DFT results

gas-phase dissociative ionization e⁻ + ZnMe(NEt2) → ZnMe⁺ + NEt2 + 2 e⁻; B2GP-PLYP-D3(BJ)//ωB97X-D3(BJ) (remark: not checked against measurements); thermochemical threshold energy at 0 K: 10.33 eV
a-InGaZnO (In:Ga:Zn = 1:3:2), Ga atom (neighbours O at 1.84, 1.84 and 1.87 Å; nearest metal Zn at 2.79 Å; 1.93 Å from the defect) with the most spin in its sphere at an O vacancy holding one H (charge 0; as H on metal; the missing O was bonded to 2 Ga and 1 Zn; nearest metals Zn at 1.4 Å, Ga at 1.9 Å, Ga at 2.3 Å, Zn at 3.1 Å and Zn at 3.7 Å); HSE06 on r2SCAN geometries (remark: not checked against measurements; a learned potential made the glass; this method's Ga and In couplings were 30 to 70% too small in two measured radicals; the isotropic part lacks core polarization; this form is never the stable one in HSE06); isotropic ⁶⁹Ga hyperfine coupling: 1448 MHz; principal ⁶⁹Ga hyperfine value (smallest in size): 1371 MHz; principal ⁶⁹Ga hyperfine value (middle in size): 1374 MHz; principal ⁶⁹Ga hyperfine value (largest in size): 1599 MHz
SiHMe3 adsorbed on 4H-SiC(0001), with one OH on each top Si atom, coverage 1.02 per nm², intact; ωB97M-V//r2SCAN+rVV10 (remark: not checked against measurements; an idealized termination); adsorption energy (negative if bound): -0.38 eV
SiO2 (amorphous, dried, strained and exposed Si, free OH: 1.4/nm²), S atom (bonded to 2 H, and to Si of the surface) of intact adsorbed H2S, coverage = 0.69/nm2; r2SCAN on r2SCAN+rVV10 geometries (remark: one small patch, and a learned potential made the glass; the surface is metastable, as it has a lower form); Bader charge of S (ground state): -0.03 e; Bader charge of S (with the core hole, counting its charge): -0.06 e; adsorbate's gain of Bader electrons with the core hole (which overstates the charge transfer): 0.18
gas-phase ion-pair formation e⁻ + SiMe2Br → SiMeBr⁺ + CH3⁻ + e⁻; B2GP-PLYP-D3(BJ)//ωB97X-D3(BJ) (remark: not checked against measurements); thermochemical threshold energy at 0 K: 10.80 eV
a-InGaZnO (In:Ga:Zn = 5:1:3), In atom (bonded to 6 O; 3.51 Å from the defect) at interstitial H (charge -1; as H on metal; nearest metals Zn at 1.7 Å, In at 1.7 Å, Zn at 2.5 Å, In at 3.1 Å and In at 3.3 Å); LAK on r2SCAN geometries (remark: such values missed their lab check, which had only other elements; a learned potential made the glass; usually not the lowest form at this charge); quadrupole coupling C_Q of ¹¹⁵In: 185 MHz
gaseous TaH5, name: tantalum pentahydride; binary-encounter-Bethe (BEB) theory on Hartree-Fock orbitals with an ωB97M-V threshold (remark: not checked against measurements; Hartree-Fock's electronic state may differ from DFT's); peak total electron-impact ionization cross section: 7.42 Å²; electron energy at the peak of the ionization cross section: 62 eV
cubic Mo [Im-3m, No. 229], substitutional sulfur impurity (S_Mo); r2SCAN (remark: not checked against measurements); formation energy relative to that of S's most stable site: 0.00 eV
amorphous Ga2O3, O atom (bonded to 3 Ga at 1.82 to 1.91 Å) (the lower in coupling of 2 such), quenched, defect-free, sample ID 2; r2SCAN with semicore states (remark: such values missed their lab check; a learned potential made the glass); quadrupole coupling C_Q of ¹⁷O: 4.90 MHz
gas-phase dissociation 1-C4H8 → CH2CHCH2CH2 + H, parent molecule: 1-butene; CCSD(T)//ωB97X-D3(BJ) (remark: not checked against measurements); bond dissociation energy at 0 K: 4.29 eV
the aqueous reaction HF + SiH(OH)(SiH3)(OSiH3) → SiF(OH)(SiH3)(OSiH3) + H2, undissociated molecules at 1 mol/L in pure water, no explicit solvent; PBE0-D3(BJ)/SMD//B3LYP-D4 (remark: checked against only a few measurements; the continuum hydrates HF too weakly); Gibbs energy of reaction at 25 °C: -116.9 kJ/mol
a-MgSiO3, reaction Si-O + H2O → Si-OH + H-O of one molecule with one Si-O bond, precursor state, intact molecule beside a representative 1.62 Å bond in a 122° Si–O–Si bridge, target Si bound to 4 O, departing O to 2 Si; r2SCAN+rVV10 (remark: a learned potential made the glass; other bonds change too); distance from the attacked Si to the leaving O: 1.64 Å; distance from the attacked Si to the molecule's O: 3.30 Å; distance from the molecule's O to the transferred H: 0.99 Å; distance from the leaving O to the transferred H: 1.79 Å
tetragonal Al2Cu [I4/mcm, No. 140], exchange of a host Cu atom with a neighboring Cu vacancy, hop length 2.4 Å, hop vector (0, 0, -0.5) in units of the lattice vectors a, b, c; RPBE (remark: not checked against measurements); energy barrier: 0.68 eV
BN* + * → B* + N* on Al/Co-terminated CoAl(110), with * a surface site; r2SCAN+rVV10//rev-vdW-DF2 (remark: the same calculation in rev-vdW-DF2 missed its lab check; the slab's lower magnetic state isn't used); activation barrier from the adsorbed reactant: 1.44 eV
monoclinic ZnGaInO4 [P2/m, No. 10], hafnium–oxygen complex (Hf_In–O_i), row-wise Ga–Zn order, net charge -1, O-site neighbours: 1 Zn at 1.98 Å and 3 In at 2.15–2.17 Å, In-site neighbours: 6 O at 2.15–2.21 Å; r2SCAN (remark: such values missed their lab check, which had only other elements); initial-state Zn 2p binding-energy shift from the perfect crystal (one atom 2.0 Å from the defect's centre): -0.63 eV; initial-state In 3d binding-energy shift from the perfect crystal (mean over 2 atoms 2.6 Å from the defect's centre): -0.25 eV; initial-state Zn 2p binding-energy shift from the perfect crystal (mean over 2 atoms 3.8 Å from the defect's centre): -0.30 eV
CH2CCHCC(a) → CHCCHCC(a) + H(a) on NiAl(110)-Al/Ni; r2SCAN+rVV10//rev-vdW-DF2 (remark: not checked against measurements); reaction energy (each species adsorbed separately): 0.62 eV